| crystal | symmetry | case | method | remark | result |
|---|---|---|---|---|---|
| AuCl | I4$_1$/amd, tetragonal | point defect $\mathrm{Pb_{Au}}$, 1/16 substitution | r²SCAN | - | total spin moment per cell 0.977 Bohr magnetons; largest local spin magnetic moment μ$_{spin}$ 0.222 Bohr magnetons |
| C40 CrSi2 | P6222 | Y substituting for Cr, 11.1% Y | GGA-PBEsol | doubtful: the moment doesn't fit the electron count, so bands are partly filled on this k-mesh | total spin moment per cell 0.777 Bohr magnetons; largest local spin magnetic moment μ$_{spin}$ 0.146 Bohr magnetons |
| CaBi$_2$O$_4$ | C2/m, monoclinic | point defect $\mathrm{Zr_{Bi}}$, 1/8 substitution | SCAN0 | doubtful | total spin moment per cell 0.000 Bohr magnetons; largest local spin magnetic moment μ$_{spin}$ 0.000 Bohr magnetons |
| K$_2$PbSnAs$_2$ | P3m1, trigonal | point defect $\mathrm{As_{Sn}}^{×}$, supercell of 24 atoms | r²SCAN | doubtful: the moment doesn't fit the electron count, so bands are partly filled on this k-mesh | total spin moment per cell 0.556 Bohr magnetons; largest local spin magnetic moment μ$_{spin}$ 0.114 Bohr magnetons |
| Cr$_2$TiO$_4$ | C2/c, monoclinic | vanadium at the Ti position, 1/4 substitution | r²SCAN | - | total spin moment per cell 1 Bohr magnetons; largest local spin magnetic moment μ$_{spin}$ 3.085 Bohr magnetons |
| MgCd5S4Te2 | P3m1 | Sb substituting for Te (next to 4 Cd), 1 in 8 | TPSSh | doubtful | total spin moment per cell 0.000 Bohr magnetons; largest local spin magnetic moment μ$_{spin}$ 0.000 Bohr magnetons |
| CdZnO2 | R3m | N substituting for O (next to 3 Cd and 1 Zn), 1 in 16 | r²SCAN | - | total spin moment per cell 1.031 Bohr magnetons; largest local spin magnetic moment μ$_{spin}$ 0.588 Bohr magnetons |
| ScAlN$_2$ | P2/m, monoclinic | point defect $\mathrm{V_{Sc}}^{×}$ (site 1 of 2), supercell of 24 atoms | GGA-PBEsol | doubtful: the moment doesn't fit the electron count, so bands are partly filled on this k-mesh | total spin moment per cell 2.011 Bohr magnetons; largest local spin magnetic moment μ$_{spin}$ 0.282 Bohr magnetons |
| Cs$_4$KLiFe$_2$F$_{12}$ | R$\bar{3}$m, rhombohedral | point defect $\mathrm{Ti_{Fe}}$, 1/4 substitution | r2SCAN+rVV10 | doubtful: the moment doesn't fit the electron count, so bands are partly filled on this k-mesh | total spin moment per cell 14.96 Bohr magnetons; largest local spin magnetic moment μ$_{spin}$ 4.115 Bohr magnetons |
| Co$_2$PdNi | P$\bar{6}$m2, hexagonal | point defect $\mathrm{C_{i}}^{×}$, supercell of 36 atoms | GGA-PBEsol | doubtful | total spin moment per cell 37.76 Bohr magnetons |
| ZrS$_3$ | P2$_1$/m, monoclinic | point defect $\mathrm{Fe_{S}}$ (site 1 of 3), x_Fe = 8.33% | LDA+U | - | total spin moment per cell 2 Bohr magnetons; largest local spin magnetic moment μ$_{spin}$ 2.817 Bohr magnetons |
| geikielite (MgTiO3) | R-3 | Cu substituting for Ti, 25% Cu | HSE | - | total spin moment per cell 1 Bohr magnetons |
| LuBi$_2$O$_4$At | P4/mmm, tetragonal | point defect $\mathrm{Pb_{Bi}}$, 1/8 substitution | DD-r2SCANH | doubtful | total spin moment per cell 0.000 Bohr magnetons; largest local spin magnetic moment μ$_{spin}$ 0.000 Bohr magnetons |
| Be2H4BNO3F2 | R3 | Ge substituting for B, 1 in 4 | rVV10 | - | total spin moment per cell 1 Bohr magnetons; largest local spin magnetic moment μ$_{spin}$ 0.144 Bohr magnetons |
| LiCuAl2Se4 | I-42m | neutral Li vacancy, 32-atom cell | WC | doubtful | total spin moment per cell 0.325 Bohr magnetons; largest local spin magnetic moment μ$_{spin}$ 0.059 Bohr magnetons |
| ScIn$_2$Ga$_3$N$_6$ | P3m1, trigonal | point defect $\mathrm{Pb_{Ga}}$ (site 2 of 3), x_Pb = 16.7% | r²SCAN | doubtful | total spin moment per cell 0.019 Bohr magnetons; largest local spin magnetic moment μ$_{spin}$ 0.008 Bohr magnetons |
| Mg$_6$CdZnS$_8$ | P4/mmm, tetragonal | point defect $\mathrm{Bi_{S}}$ (next to 6 Mg), 1/16 substitution | vdW-DF2 | doubtful | total spin moment per cell 0.258 Bohr magnetons; largest local spin magnetic moment μ$_{spin}$ 0.083 Bohr magnetons |
| CoO8Cl2 | - | S substituting for Cl in a sheet, 1 in 6 | GGA-PBEsol | - | total spin moment per cell 10 Bohr magnetons; largest local spin magnetic moment μ$_{spin}$ 2.625 Bohr magnetons |
| anatase (TiO$_2$) | - | point defect $\mathrm{Au_{Ti}}$, 1/10 substitution | mBJ | - | total spin moment per cell 1 Bohr magnetons; largest local spin magnetic moment μ$_{spin}$ 0.402 Bohr magnetons |
| Mg$_2$ScVO$_6$ | R3, rhombohedral | point defect $\mathrm{Vac_{Mg}}^{×}$ (site 1 of 2), supercell of 40 atoms | MS-B86bl | - | total spin moment per cell 2 Bohr magnetons; largest local spin magnetic moment μ$_{spin}$ 0.573 Bohr magnetons |
| BaSrSi | F-43m | neutral Si vacancy, 24-atom cell | HSE | - | total spin moment per cell 2 Bohr magnetons; largest local spin magnetic moment μ$_{spin}$ 0.021 Bohr magnetons |
| VB$_2$F$_8$ | C2/m, monoclinic | point defect $\mathrm{O_{F}}$ (site 3 of 3), x_O = 3.12% | r2SCAN+D3(BJ) | - | total spin moment per cell 11 Bohr magnetons; largest local spin magnetic moment μ$_{spin}$ 2.449 Bohr magnetons |
| Mg$_3$V$_2$O$_8$ | Cmce, orthorhombic | point defect $\mathrm{Ti_{V}}$, 1/4 substitution | r2SCAN+rVV10 | - | total spin moment per cell 1 Bohr magnetons; largest local spin magnetic moment μ$_{spin}$ 0.315 Bohr magnetons |
| Al$_2$B$_5$N$_7$ | C2, monoclinic | point defect $\mathrm{Pb_{Al}}$, 1/6 substitution | GGA-PBEsol | - | total spin moment per cell 0.980 Bohr magnetons; largest local spin magnetic moment μ$_{spin}$ 0.151 Bohr magnetons |
| WAlO$_4$ | C2/m, monoclinic | point defect $\mathrm{Ag_{W}}$, 1/8 substitution | GGA-PBEsol | - | total spin moment per cell 1 Bohr magnetons; largest local spin magnetic moment μ$_{spin}$ 0.433 Bohr magnetons |
| WMoSSe$_3$ | Pmm2, orthorhombic | point defect $\mathrm{Sb_{S}}$, 1/8 substitution | r²SCAN | doubtful | total spin moment per cell 0.221 Bohr magnetons; largest local spin magnetic moment μ$_{spin}$ 0.042 Bohr magnetons |
| benitoite-type BaSi$_4$O$_9$ | - | point defect $\mathrm{Mn_{Si}}$ (6-fold site), 1/8 substitution | r2SCAN+rVV10 | - | total spin moment per cell 3 Bohr magnetons; largest local spin magnetic moment μ$_{spin}$ 2.608 Bohr magnetons |
| Ga$_2$AlN$_3$ | P$\bar{4}$m2, tetragonal | point defect $\mathrm{V_{Ga}}^{×}$ (site 1 of 3), supercell of 48 atoms | r2SCAN+D3(BJ) | doubtful: the cell, or its vacuum, may be too small for this result | total spin moment per cell 1 Bohr magnetons; largest local spin magnetic moment μ$_{spin}$ 0.397 Bohr magnetons |
| K$_3$NaFeCl$_6$ | R$\bar{3}$c, rhombohedral | point defect $\mathrm{Cs_{K}}$, 1/12 substitution | r2SCAN+rVV10 | - | total spin moment per cell 16 Bohr magnetons; largest local spin magnetic moment μ$_{spin}$ 3.623 Bohr magnetons |
| LaCrP$_2$O$_8$ | P$\bar{3}$, trigonal | point defect $\mathrm{Cr_{P}}^{×}$, supercell of 36 atoms | r²SCAN | - | total spin moment per cell 10 Bohr magnetons; largest local spin magnetic moment μ$_{spin}$ 2.513 Bohr magnetons |
| Cs$_2$NiP$_2$S$_6$ | P2$_1$/c, monoclinic | point defect $\mathrm{P_{Ni}}^{×}$, supercell of 44 atoms | r2SCAN+rVV10 | - | total spin moment per cell 5 Bohr magnetons; largest local spin magnetic moment μ$_{spin}$ 1.461 Bohr magnetons |
| MgPtO$_3$ | R3c, rhombohedral | point defect $\mathrm{Cu_{Mg}}$, 1/8 substitution | rVV10+U+SOC | - | total spin moment per cell 0.994 Bohr magnetons; largest local spin magnetic moment μ$_{spin}$ 0.790 Bohr magnetons; maximum absolute m$_{orb}$ over all atomic sites 0.010 Bohr magnetons |